Simulation summary

| Compound | Symmetry | Method | Result |
|---|---|---|---|
| CdBe2Se3 | Fdd2 | HSE06 hybrid DFT | calculated least direct gap 3.39 eV |
| MgAl2GeN4 | I-42m | Boltzmann equation in r2SCAN | share of the lattice thermal conductivity that is tunnelling between modes at 300 K by the Boltzmann equation in r2SCAN 0.00 %; ratio of the best direction's lattice thermal conductivity to the worst's at 300 K by the Boltzmann equation in r2SCAN 1.04; lattice thermal conductivity in its worst direction at 300 K by the Boltzmann equation in r2SCAN 89.98 W/(m K); mean width of the phonons, as a share of their frequency, at 300 K by the Boltzmann equation in r2SCAN 0.30 %; mean lattice thermal conductivity in r2SCAN at 300 K 92.4 W/(m K) |